DFT results

free-standing ZrO2 slab (parent phase: tetragonal P42/nmc, orientation: (101), cation layers: 5), planes indexed in a 3.6 Å × 3.6 Å × 5.2 Å cell, 3 O → 2 N exchanges at a coverage of 1 per 45 Å² cell on each face
functional: one-shot HSE06 on r²SCAN+rVV10 orbitals and geometries
remark: not checked against measurements; it may have no barrier to the lower form; only metastable; the k-mesh can miss a band edge
electron affinity (from the bulk band edge, face with the higher vacuum level): 2.21 eV
electron affinity (from the bulk band edge, face with the lower vacuum level): 1.86 eV

rutile SnO2, oxygen-site nitrogen paired with hydrogen at an interstitial site (N_O–H_i), charge +1, spin 1/2, about Cs symmetry, nucleus: Sn with 5 O at 2.03 to 2.07 Å and 1 N at 2.13 Å, 2.13 Å from the atom with the most spin
functional: DD-PBE0 on HSE06 geometries
remark: a lower, rearranged state exists
net spin on the atom (in its Voronoi cell): -0.005 electrons

Cu2O(100) with 5.6 bridging OH per nm² (a model of copper's native oxide), HfCl4 adsorbed on a full inhibitor layer of ethanol (bound by EtOH + OH* → C2H5O* + H2O; 5.6 per nm²), 1.43 nm² cell
functional: transition-state theory on optB88-vdW//r²SCAN+rVV10
remark: not checked against measurements; with estimated vibrations
log10 of the rate constant of molecular desorption in s⁻¹ (150 °C): 12.3

metal-ferroelectric-metal stack of (001)-oriented P4mm KNbO3 and Pt(001) electrodes at zero bias, 17 cation planes thick, ending in KO, fcc Pt strained to fit the film, abrupt single-domain model
functional: HSE06 band edges on the r²SCAN+rVV10 line-up
remark: this method missed its lab check
electron barrier (interface that the polarization points away from): 1.50 eV
electron barrier (interface that the polarization points toward): 0.63 eV
hole barrier (interface that the polarization points away from): 1.40 eV
hole barrier (interface that the polarization points toward): 2.27 eV

α-cristobalite SiO2(101) with 4.9 single silanols per nm², reaction O-H* + HfBr4 → O-HfBr3* + HBr (first ligand exchange), 1.63 nm² cell
functional: transition-state theory on rev-vdW-DF2//r²SCAN+rVV10
remark: r2SCAN+rVV10 missed its lab check on barriers; a lower path may exist
log10 of the rate of crossing the barrier in s⁻¹ (from the gas at 1 Torr, per free site, 100 °C): 2.8
log10 of the rate of crossing the barrier in s⁻¹ (from the gas at 1 Torr, per free site, 200 °C): 2.1
log10 of the rate of crossing the barrier in s⁻¹ (from the gas at 1 Torr, per free site, 300 °C): 1.6
log10 of the rate of crossing the barrier in s⁻¹ (from the gas at 1 Torr, per free site, 400 °C): 1.3
log10 of the rate constant of crossing the barrier in s⁻¹ (from the adsorbed state, 100 °C): 5.8
log10 of the rate constant of crossing the barrier in s⁻¹ (from the adsorbed state, 200 °C): 7.2

one V atom on free-standing pristine monolayer 1H-MoSe2, where it lands, in a periodic sheet of 81 atoms
functional: HSE06+rVV10 on r²SCAN+rVV10 geometries
highest filled level relative to the vacuum (on the atom's side): -4.31 eV
lowest empty level relative to the vacuum (on the atom's side): -3.57 eV

ZnF2 in its bulk form (P42/mnm), etch reaction ZnF2(s) + HCOOH(g) → ZnF(HCOO)(g) + HF(g)
functional: RPBE//r²SCAN+rVV10
remark: only r2SCAN+rVV10 has a lab check's verdict
overall reaction energy per atom removed: 1.25 eV

reaction Ti(N(CH3)2)2Cl2(g) + 4 SiHCl3(g) → TiSi2(s) + 2 SiCl4(g) + 2 CH3NCH2(g) + 6 HCl(g)
functional: optB88-vdW//rev-vdW-DF2
remark: this method missed its lab check, putting depositions too far uphill
electronic reaction energy: 8.14 eV
reaction free energy with each gas at 1 bar (200 °C): 4.74 eV
reaction free energy with each gas at 1 bar (300 °C): 4.12 eV
reaction free energy with each gas at 1 bar (400 °C): 3.50 eV

a-InGaZnO4 slab with 6.9 surface OH per nm², reaction aniline → NHPh* + H* (by N-H scission), lateral cell area: 1.16 nm²
functional: ωB97M-V//r²SCAN+rVV10
remark: not checked against measurements; one patch of a glass that a learned potential made; the slab has a lower form
reaction energy (from the separated reactants to the adsorbed products): -1.37 eV

substitutional In at the Sc site 2.6 Å below the Al/Sc-terminated Al3Sc(111) surface, In does not stay on-site when relaxed
functional: BEEF-vdW on rescaled rev-vdW-DF2 geometries
remark: the same calculation in rev-vdW-DF2 missed its lab check on pure metals
substitution energy (In taken from gaseous InH3 minus 3/2 H2, Sc returned to solid Sc): 0.78 eV
segregation energy (from the like site 4.9 Å deep, negative if this site is favored): -0.74 eV

Cu6/Ir(111), before reaction with the surface
functional: RPBE
remark: the same calculation in r2SCAN+rVV10 missed its lab check
energy of the heaped or upright form less the flat-lying form: 0.57 eV

monoclinic Ga2O3, gallium-site gold (AuGa), Wyckoff position 4i, 6-fold coordinated by O, average bond length 2.00 Å
functional: r²SCAN with HSE06 band edges
remark: such peaks were too low in GaN
emission peak if radiative (hole capture at charge 0): 1.28 eV